Computed values

We ran TPSS on Sr2CdC3N6 (C2/m) (remark: doubtful: it includes the strain energy of another functional's geometry) and found that its mixing enthalpy with respect to R-3m CdCN2 and R-3m SrCN2 is 10.30 meV per atom.